compound; system; functional; remark; result
anatase-phase TiO₂ with phosphorus substituting for 4 of the titanium atoms and 1 titanium vacancy in 16 formula units; relaxed to zero stress, lowest-energy configuration sampled, SG P1; r2SCAN+rVV10; not checked against measurements; "mean bond distance around Ti 1.905 Å; effective co-ordination number of titanium 5; mean bond distance around P 1.535 Å; effective co-ordination number of phosphorus 3.9"
erbium- and tantalum-doped TiO₂ anatase (1 Er and 1 Ta in place of titanium in 16 formula units); relaxed to zero stress, lowest-energy configuration sampled, SG P1; r2SCAN+rVV10; not checked against measurements; "mean bond distance around Ti 1.948 Å; minimum bond length around Ti 1.827 Å; effective co-ordination number of titanium 5.8; maximum Ti displacement from the ideal position 0.14 Å; mean bond distance around Ta 1.964 Å; minimum bond length around Ta 1.937 Å"